DFT results

With r2SCAN meta-GGA, we obtain for C15 Al2Sc (Fd-3m, No. 227) a mass density of 3.05 g/cm3, an energy relative to competing phases of -51 meV per atom, a cohesive energy of 4.27 eV per atom and a total DOS at the Fermi energy of 0.57 per eV per atom. Measurements on it find a density of 3.017 g/cm³ (X-ray density). With r2SCAN meta-GGA, we obtain for CaHLi (P4/nmm, No. 129) a mass density of 1.26 g/cm3, an energy relative to competing phases of 35 meV per atom, a cohesive energy of 2.31 eV per atom and a total DOS at the Fermi energy of 0.47 per eV per atom. Calculations on I6IrV (P-31m, No. 162) with HSE06 hybrid DFT yield a calculated E_gap of 1.78 eV. Calculations on Cd5SeTe4 (P3m1, No. 156) with G0W0@r2SCAN (with r2SCAN's spin-orbit coupling added) yield a calculated G0W0+SOC direct band gap of 1.10 eV and a smallest vertical gap minus band gap by single-shot GW including spin-orbit effects of 0.00 eV.